Simulation summary

MgZnO2 (P-4m2), +2% biaxial strain in the (001) plane by SevenNet-l3i5 (machine-learned potential) -> volume per atom 12.4 Å3/atom
ZrHfSi2 (Pmmm), on the lattice of ZrTaSi2 by PBEsol -> mean nearest-neighbor separation 2.652 Å, mean distance between the hafnium site and the 12 closest atoms 2.882 Å
Mn6Hg2CN (P4/mmm) by revPBE (remark: doubtful: it includes the strain energy of another functional's geometry) -> enthalpy of formation -0.17 eV atom⁻¹
CaMnPb (Imm2) by PBE -> volume per atom 25.6 Å3/atom
Ga4Al4NP7 (Cm), +3.6% shear strain between [001] and [010] by PET-OMAD-S (machine-learned potential) -> strain energy 3.550 meV atom⁻¹, shear stress σ_s 1.686 GPa
VFePd3Ni3 (P-4m2) by SevenNet-l3i5 (machine-learned potential) -> volume per atom 12.9 Å3/atom
Si4SSe7 (C2) by HSE06@PBE -> theoretical VBM–CBM gap 3.44 eV
cubic caesium lead fluoride (Pm-3m), -0.75% uniaxial strain along [001] by PET-MAD-S 1.6 (machine-learned potential) -> strain energy 0.363 meV atom⁻¹, uniaxial stress (+ tensile, − compressive) -0.698 GPa
ZnTaO3 (Pm-3m) by PBE (remark: without LO-TO splitting) -> highest optical phonon frequency at Γ 520 cm^-1
indium monoiodide (InI), 2D sheet by HSE06@PBE -> theoretical direct band gap 2.811 eV
vanadium aluminium carbide MAX phase, -1.2% uniaxial strain along [11-20] by SevenNet-l3i5 (machine-learned potential) -> strain energy 0.930 meV atom⁻¹, uniaxial stress (+ tensile, − compressive) -2.076 GPa
Sn3Ge3N8 (R3) by PET-MAD-S 1.6 (machine-learned potential) -> enthalpy of formation 0.11 eV atom⁻¹